Simulation summary

Calculations on substitutional Rh at the Si site 0.3 Å below the Ni/Si-terminated NiSi(111) surface (lattice constants ordered b < a < c, rhodium displaced from the site upon relaxation) with rev-vdW-DF2 (remark: this method missed its lab check on pure metals; a host atom moved far off its site) yield a reaction energy ΔE for host + Rh(s) → Rh-substituted host + Si(s) of 0.92 eV and an energy of segregation from the corresponding site 4.9 Å deep to this site (negative if favorable) of -0.77 eV. With BEEF-vdW on rescaled rev-vdW-DF2 geometries, we obtain for Nb substituting for one Ru atom at a depth of 0.7 Å in Ru(10$\bar{1}$0) (remark: the same calculation in rev-vdW-DF2 missed its lab check on pure metals) a reaction energy ΔE for host + Nb(s) → Nb-substituted host + Ru(s) of -1.01 eV and an energy of segregation from the corresponding site 4.6 Å deep to this site (negative if favorable) of -0.38 eV. Calculations on N-terminated ε-TaN(10$\bar{1}$1) with one Ta atom 3.7 Å below the surface replaced by Mo with RPBE on rescaled rev-vdW-DF2 geometries (remark: the same calculation in rev-vdW-DF2 missed its lab check on pure metals) yield a reaction energy ΔE for host + Mo(s) → Mo-substituted host + Ta(s) of 1.99 eV. With DFT-r2SCAN, we obtain for Ta_Zr in a-ZrB$_2$ (sample mean, one value per site) (remark: not checked against measurements; a learned potential made the glass) a substitution energy relative to bulk Ta and bulk Zr of 0.59 eV.